HSE06 predicts that a Si vacancy defect near the (111) Si/SiO2 interface (Δz = 3.8 Å into Si from interface 2, site with coordination 4 (all Si)) (remark: one site in one model; one charge is only metastable; a nearby site is lower; a lower state of another sort isn't counted; includes a wider rearrangement of the stack; the defect moves or rebonds away from this site; this method missed its lab check) has a trap energy ET − EV for the +1/0 transition, referenced to the Si valence band of -0.34 eV, a CTL (+1/0) depth below the Si CBM of 1.47 eV, a +1/0 CTL referenced to the VBM of amorphous SiO2 of 3.31 eV, a trap depth below the conduction band of amorphous SiO2, +1/0 transition of 4.17 eV, a trap energy ET − EV for the 0/-1 transition, referenced to the Si valence band of 1.17 eV and a CTL (0/-1) depth below the Si CBM of -0.04 eV. ωB97M-V/SMD//B3LYP-D4 predicts that the third transition state in the aqueous cleavage of the In-O bond of In(OH)2(H2O)-OZn(OH)(H2O)2 (a cluster model of an oxide of In, Ga, Zn or Sn, such as IGZO or ITO) by oxalic acid (3 further explicit waters, etchant at 1 mol/L, a path on which the metal first binds the new group; at this point: In-O breaks and H transfer) has an In-O Wiberg bond order (bond to the leaving group) of 0.16, an intrinsic atomic orbital partial charge on the central indium atom of 1.56 e and an IAO partial charge of the leaving oxygen atom of -0.88 e. PBE0-D3(BJ)/SMD//B3LYP-D4 with 12 explicit outer waters predicts that the aqueous equilibrium [Sc(C3H3O4)(H2O)5]²⁺ ⇌ [Sc(C3H2O4)(H2O)4]⁺ + H2O + H⁺ (ligand, in any protonation state: malonate) (remark: the same calculation in ωB97M-V/SMD missed its lab check; the method's mean absolute error on like measurements is 2.2 log units) has an acidity constant pK_a at 25 °C of -6.7. DD-RSH-CAM predicts that Cd-site Zr in Mg3CdTe4 (P-43m) (alloy with ordered site occupancies) (remark: spin-orbit coupling matters here, and is left out; less sure for a partly filled d or f shell) has a (+1/+2) CTL above the VBM of 1.20 eV, a (+1/+2) CTL below the CBM of 2.15 eV, a (0/+1) CTL above the VBM of 2.18 eV and a (0/+1) CTL below the CBM of 1.18 eV. RPBE//rev-vdW-DF2 gives adsorbed CH3O on chd-precovered (1.2 nm⁻²) Ru(10-15) (1.69 nm² cell, chd: 1,3-cyclohexadiene) (remark: the same calculation in rev-vdW-DF2 missed its lab check on clean surfaces) an energy of formation from CH4(g), H2O(g) and H2(g) of 0.87 eV. r2SCAN on HSE06 geometries gives Ga-site Mn complexed with Ga-site Mg in wurtzite gallium(III) nitride (charge 0, spin 3/2, about Cs symmetry, nucleus: Ga with 4 N at 1.94 to 1.95 Å, 3.22 Å from the atom with the most spin, mean of 2 alike) (remark: the isotropic part lacks core polarization; in a test radical the isotropic part was over 25% off the all-electron value) an A_iso(⁶⁹Ga) of 22.5 MHz and a ⁶⁹Ga anisotropic hyperfine parameter b (A∥ = a + 2b) of 1.74 MHz. ωB97M-V/SMD//B3LYP-D4 predicts that Si-Ge bond oxidation in an aqueous medium with H2SO5 as the oxidizing agent (SiGe represented by a Si(GeH3)3-GeH3 cluster) (microsolvated by 3 additional waters, 1 M etchant with its components preassociated, oxidation in a single step) (remark: this method missed its lab check; the change with temperature is unreliable; probably too high, as this functional overestimates saddles with a long O-O bond; ωB97M-V's barriers for Ge and SiGe are far above those from measured etch rates) has a Gibbs free energy barrier at 80 °C (largest rise from the reactants or any preceding minimum) of 149.9 kJ mol⁻¹, a log10 of the Eyring rate constant per bond (s⁻¹) at 80 °C and 1 M preassociated etchant of -9.3, a Gibbs free energy barrier at 130 °C (largest rise from the reactants or any preceding minimum) of 158.6 kJ mol⁻¹ and a log10 of the Eyring rate constant per bond (s⁻¹) at 130 °C and 1 M preassociated etchant of -7.6. RPBE on r2SCAN geometries predicts that N-site Sn in molybdenum mononitride (MoN) (Pnma) (rich limits from the elemental reference phases or the onset of spontaneous vacancy formation, neglecting secondary compound phases) (remark: not checked against measurements; the perfect host can distort, which makes this less sure) has a solution energy of Sn under Mo-rich conditions, relative to bulk Sn of 7.90 eV and a solution energy of Sn under N-rich conditions, relative to bulk Sn of 8.34 eV. PBEsol on HSE06 geometries predicts that Al-site Cd in alpha-aluminium oxide (charge +1, spin 1, about C3 symmetry, nucleus: Cd with 6 O at 2.04 to 2.15 Å, part of the defect, 2.15 Å from the atom with the most spin) has a Voronoi spin population of the atom of 0.245 electrons. r2SCAN ΔSCF on r2SCAN+rVV10 geometries gives an F atom (in C4F4; bonded to C; one of 4 alike) of reacted hexafluorobutadiene (split into 2 × F (on Al) and C4F4 (on Al)) on bare Al(111) (coverage 0.91 per nm²) (remark: not checked against measurements; other products may be lower) a core-level F 1s binding-energy shift (relative to F bonded to C in gaseous C4F6, a weighted mean over 6 such atoms, after adding the adsorbate-free surface's work function) of -4.80 eV, an initial-state part of the F 1s shift (relative to F bonded to C in gaseous C4F6, a weighted mean over 6 such atoms, after adding the adsorbate-free surface's work function) of -2.16 eV and a final-state (screening) part of the F 1s shift (relative to F bonded to C in gaseous C4F6, a weighted mean over 6 such atoms, after adding the adsorbate-free surface's work function) of -2.64 eV. PBEsol (partly with r2SCAN force constants) + T-matrix predicts that V on Si's site in diamond cubic Si (Fd-3m) (charge -1, 2 unpaired electrons) (remark: not checked against measurements; leaves out scattering by the defect's spin or reorientation; from a small supercell, whose images affect the defect strongly) has a lowest-lying phonon scattering resonance frequency, phase-shift derived, sharp or broad of 2.6 THz. r2SCAN+rVV10//rev-vdW-DF2 gives the reaction 1/2 [CoCl2]2(g) + 22/3 SiH2Cl2(g) → CoSi2(s) + 2/3 SiCl4(g) + 14/3 SiHCl3(g) + 5 H2(g) (remark: this method missed its lab check, putting depositions too far uphill) an electronic reaction energy ΔEr of -3.68 eV, a ΔrG at 200 °C, pi = 1 bar for every gas of -4.47 eV, a ΔrG at 300 °C, pi = 1 bar for every gas of -4.59 eV and a ΔrG at 400 °C, pi = 1 bar for every gas of -4.73 eV. HSE06 on r2SCAN geometries predicts that a Zn atom (bonded to 5 O; 3.69 Å from the defect) at interstitial H (charge -1; as H on metal; nearest metals Zn at 1.7 Å, In at 2.1 Å, In at 2.2 Å, In at 3.0 Å and In at 3.0 Å) in amorphous In-Zn-O with In:Zn = 2:1 (remark: such values missed their lab check; a learned potential made the glass; usually not the lowest form at this charge) has a zinc-67 quadrupolar coupling C_Q of 14.2 MHz. ωB97X-D3(BJ) predicts that an intermediate of the gas-phase ligand exchange Ni(CH2CHCH2)Cp + Al(C2H5)3 → Ni(C2H5)Cp + Al(CH2CHCH2)(C2H5)2 (singlet, with both the old and the new bonds) has a molar entropy at 298 K and 1 bar referenced to the isolated reactants of -211.8 J/(mol K), a r_Ni–Al (extra reactant–reactant bond) of 2.75 angstrom, an order of the additional nickel-aluminum bond between the two reacting species from Mayer analysis of 0.16 and a Hirshfeld partial charge summed over the first reactant's atoms of 0.07 e. non-spin-polarized r2SCAN+rVV10//rev-vdW-DF2 gives the reaction Al(N(CH3)2)2* → Al(N(CH3)2)* + N(CH3)2* on RuAl(110) (remark: the same calculation in rev-vdW-DF2 missed its lab check; these minima needn't be the lowest) a forward energy barrier measured from the nearest reactant-side minimum along the reaction path of 0.248 eV and a reverse barrier from the local minimum just after the transition state of 0.402 eV. PBEsol on rescaled r2SCAN geometries (VASP) gives substitutional Zr solute on the Ag site at a coherent (111) twin boundary in elemental silver (Ag) (Fm-3m) (ΔE = E(site) − E(bulk site)) (remark: not checked against measurements) an E_site at d = 0.0 Å from the fault center (hexagonal layer) of 0.034 eV and a segregation energy in a cubic-stacked layer 2.4 Å from the fault centre of -0.001 eV. CCSD(T)//ωB97X-D3(BJ) predicts that the gas-phase oxidative addition Rh(EtCp) + H2O → RhH(EtCp)(OH) (remark: the same calculation in ωB97M-V missed its lab check on activation energies; its basis overbinds saddles with such heavy atoms, so the barrier is probably too low) has a ΔH‡ (298 K, singlet path, vs. separated reactants) of 1.0 kJ mol⁻¹. HSE06 predicts that interstitial-type O defect near the boundary of non-crystalline Al2O3 on non-crystalline InGa3Zn2O8 (0.8 Å into the amorphous InGa3Zn2O8 from interface 1, bonded to 1 O + 1 Zn at charge +1, bonded to 1 Al + 1 Ga + 1 Zn at charge -2, Fermi level at the VBM of amorphous InGa3Zn2O8, against O2 molecules) (remark: one site in one model; includes a wider rearrangement of the stack; the defect moves or rebonds away from this site; not converged with the cell's size; its depth differs with its charge; not checked against measurements) has a ΔHf (q = -2) of 5.15 eV. harmonic transition-state theory on r2SCAN+rVV10//rev-vdW-DF2 gives H elimination from adsorbed SiH3CH3 to adsorbed SiH2CH3 on Si-terminated PtSi(011) (lattice axes b < a < c) carrying 17.7 Pt/nm² (surface cell area 1.58 nm²) (remark: the same calculation in rev-vdW-DF2 missed its lab check on clean surfaces' barriers; no saddle was found on the path) a log10 of the reaction probability per incident gas molecule at 300 °C of 0.0. HISS gives interstitial-type H defect near the boundary of non-crystalline Al2O3 on non-crystalline Si3N4 (d = 4.0 Å from interface 2 into the a-Si3N4, q = +1: bonded to 1 N, q = -1: bonded to 1 N, Fermi level at the valence-band maximum of amorphous Si3N4, relative to H2 molecules) (remark: one site in one model; the H stays a proton, with its electrons on the stack's own atoms; not checked against measurements) a ΔHf (q = 0) of 2.19 eV and a ΔHf (q = -1) of 3.20 eV. one-shot HSE06 on r2SCAN+rVV10 orbitals and geometries predicts that a free-standing SnO2(110) thin film (rutile, P42/mnm, 2 cation layers) (before adsorption) (remark: this method missed its lab check; the k-mesh can miss a band edge) has a bulk-referenced ionization potential (average of the two surfaces) of 9.20 eV. rev-vdW-DF2 predicts that an ordered monolayer of the sulfonic acid C18H38O3S (R-SO3H → RSO3* + ½ H2, R = octadecyl) on (111) face of bare platinum (remark: not checked against measurements; a small difference, which magnifies errors; at one density or more, includes a rearrangement of the surface) has a reaction energy per additional molecule as coverage goes from 3.75 to 4.28 nm⁻² (negative if favourable) of -2.3 eV and a reaction energy per additional molecule as coverage goes from 4.28 to 5.00 nm⁻² (negative if favourable) of -0.7 eV. PBEsol ΔSCF on HSE06 geometries gives a Si atom (bonded to 4 O at 1.61 to 1.63 Å; 3.0 Å from the defect's centre; 1.1 Å into the amorphous SiO2 from the SiO2/HfO2 interface nearest the channel's upper face) at an O vacancy (charge 0; 0.9 Å into the amorphous SiO2 from the SiO2/HfO2 interface nearest the channel's upper face) in a stack of HfO2-on-SiO2 dielectric stack on the (001) surface of silicon (remark: atoms' shifts narrowly missed their lab check; one small model of the interface; includes a wider rearrangement of the stack; its carriers may lie in a trap of the stack's own; atoms move off their sites; a lower structure may be missing; the frozen core made Si's shifts 12% too large in test molecules; not converged with the cell's size) a defect-induced shift in the Si 2p binding energy of the same atom of 0.18 eV and an initial-state contribution to the Si 2p core-level shift relative to the same atom without the defect of 0.12 eV. harmonic transition-state theory on r2SCAN+rVV10//rev-vdW-DF2 gives the reaction chd* → cyclo[CH2CHCHCHCHCH]* + H* on Cu(111) (chd: 1,3-cyclohexadiene) (remark: the same calculation in rev-vdW-DF2 missed its lab check on barriers) a log₁₀ of the forward rate constant kf (s⁻¹) at 200 °C of 8.2, a log₁₀ of the forward rate constant kf (s⁻¹) at 300 °C of 8.9, a log₁₀ of the forward rate constant kf (s⁻¹) at 400 °C of 9.4, a log10 of the reverse rate coefficient in s⁻¹ per surface site at 300 °C, for unit coverages of the reacting species of 6.8 and a log10 of the reaction probability per incident gas molecule at 300 °C of 0.0. r2SCAN gives tungsten monocarbide (WC) (P-6m2) (structure type WC, uniaxial strain ⊥ (0001), laterally clamped) an E_strain at tensile strain ε = 1.2% of 4.5 meV/atom, an E_strain at tensile strain ε = 3% of 27.5 meV/atom, an E_strain at tensile strain ε = 6% of 103.4 meV/atom, an E_strain at tensile strain ε = 9% of 218.8 meV/atom and an E_strain at tensile strain ε = 12% of 365.8 meV/atom. HSE06 (partly with r2SCAN force constants) + T-matrix gives interstitial Ta in cubic BAs (F-43m) (charge +1) (remark: not checked against measurements; from a small supercell, whose images affect the defect strongly) a lowest-lying phonon scattering resonance frequency, phase-shift derived, sharp or broad of 2.4 THz. HSE06 + one-dimensional multiphonon theory predicts that Cu on Y's site in cubic Y2O3 (Ia-3) (on the Y site with 6 O neighbours at a mean 2.28 Å, net spin 1 μB at charge +1 and 2 μB at charge 0, in a metastable form at charge +1) (remark: may be a broken-symmetry spin state; the host also self-traps holes; such values missed their lab check badly, and real capture can be far faster) has a direct multiphonon hole capture cross-section at 300 K, charge state 0 of 1.5e-15 cm², a direct multiphonon hole capture cross-section at 150 K, charge state 0 of 1.7e-15 cm², a direct multiphonon hole capture cross-section at 450 K, charge state 0 of 1.4e-15 cm², a direct multiphonon rate coefficient for hole capture at T = 300 K into the defect with initial charge q = 0 of 1e-08 cm³/s and a local Arrhenius activation energy of the cross-section for capturing a hole at charge 0, near 300 K of 0.00 eV. PBEsol + Kubo-Greenwood predicts that randomly placed P atoms on Al sites in Al3Sc (Pm-3m) (2.9 per 100 lattice sites, or 4% of the Al sites, atoms at rest, averaged over directions) has a ρ0 of 19.6 μΩ cm and a ratio of residual resistivity ρ0 to defect content of 6.8 μΩ cm per % of sites. r2SCAN+rVV10 predicts that silicon- and carbon-doped cubic rocksalt Al0.75Sc0.25N (4.17% of cation sites and 4.17% of anion sites, respectively) (fully relaxed Al34Sc12Si2C2N46 supercell, one special quasi-random structure) (remark: this method missed its lab check) has a ΔE vs. wurtzite (B4) of 208.2 meV per formula unit. r2SCAN ΔSCF on r2SCAN+rVV10 geometries predicts that a Mo atom (bonded to O and 4 Cl, and to O of the surface) of intact adsorbed MoOCl4 on bare, unpassivated (-111) surface of the monoclinic polymorph of HfO2 (at a coverage of 0.76/nm²) (remark: not checked against measurements; less sure, as electrons probably drifted into a level that the hole pulls down; less sure for a transition metal in a compound) has a ΔEb(Mo 3d5/2) relative to the Mo site with bonds to O and 4 Cl in an isolated MoOCl4 molecule of -2.16 eV and a final-state (screening) contribution to the Mo 3d5/2 binding-energy shift relative to Mo bonded to O and 4 Cl in gaseous MoOCl4 of -1.45 eV. LAK ΔSCF on r2SCAN geometries predicts that an O atom (neighbours In at 2.05 Å (which has 5 O), In at 2.07 Å (6 O), In at 2.13 Å (6 O); 3.35 Å from the defect) at an O vacancy holding one H (charge +1; as H on metal; the missing O was bonded to 2 In and 1 Ga; nearest metals Ga at 2.0 Å, In at 2.3 Å, In at 2.7 Å, Zn at 3.7 Å and Ga at 3.8 Å) in amorphous In-Ga-Zn oxide (In:Ga:Zn = 10:1:1) (remark: not checked against measurements; a learned potential made the glass; without the cell's charged background, about 0.2 eV higher per unit of positive charge) has an EB(O 1s) − ⟨EB(O 1s, defect-free film)⟩ of -0.12 eV. PBEsol ΔSCF on r2SCAN+rVV10 geometries predicts that a Cl atom (in ClSi; bonded to Si) of reacted SiCl4 (split into ClSi (on Ta) and 3 × Cl (on Ta)) on clean (110) surface of tantalum (at a coverage of 0.81/nm²) (remark: not checked against measurements; other products may be lower) has a ΔBE(Cl 2p3/2) vs. Cl bonded to Si in SiCl4(g) (adsorbate-free surface work function Φ added) of -2.90 eV.